Simulation summary

orthorhombic La4SbTeS2 (Imma) was studied in r2SCAN+rVV10, where its mean imaginary part of the interband dielectric function from 800 to 2500 nm equals 12. tetragonal SmRuSi (P4/nmm) was studied in r2SCAN meta-GGA, where its mean imaginary part of the interband dielectric function from 800 to 2500 nm equals 24. tetragonal Hf2CrZn (P4/mmm) was studied in r2SCAN meta-GGA, where its mean imaginary part of the interband dielectric function from 800 to 2500 nm equals 20. Within r2SCAN meta-GGA, tetragonal YFeBC (P4/nmm) is found to have a mean imaginary part of the interband dielectric function from 800 to 2500 nm of 18. Within r2SCAN meta-GGA, ZrPd4In3 (P4/mmm) is found to have a mean imaginary part of the interband dielectric function from 800 to 2500 nm of 25. orthorhombic Tb2RuB6 (Pbam) was studied in r2SCAN meta-GGA, where its mean imaginary part of the interband dielectric function from 800 to 2500 nm equals 13. Within r2SCAN meta-GGA, orthorhombic Hf2Rh3Pt3 (Pmmm) is found to have a mean imaginary part of the interband dielectric function from 800 to 2500 nm of 26. tetragonal Ta2RhPt (I4/mmm) was studied in r2SCAN meta-GGA, where its mean imaginary part of the interband dielectric function from 800 to 2500 nm equals 19.